compound	symmetry	method	remark	highest zone-center phonon [cm-1]
intermetallic MgYPt4	F-43m	HSE06 hybrid DFT	without LO-TO splitting	251